Computed values

(MeCp)Ir(CHD)–purge–CH3CH2OH–purge sequence for thermal ALD of Ir on Ir(111), doses: 10 Pa for 2 s then 100 Pa for 10 s, with 5 s purges, chd: 1,3-cyclohexadiene / a mean-field microkinetic model on rev-vdW-DF2 (worse than guessing on published processes) (remark: this model missed its lab check; the model has no sink for the precursor's carbon, so any that stays limits growth; no growth of Ir, with solid C favoured; that may be false, as this functional puts deposition too far uphill) / net growth per cycle (GPC) of Ir at 100 °C 0.00 atoms/nm² / net growth per cycle (GPC) of Ir at 200 °C 0.00 atoms/nm² / net growth per cycle (GPC) of Ir at 300 °C 0.00 atoms/nm² / net growth per cycle (GPC) of Ir at 400 °C 0.00 atoms/nm²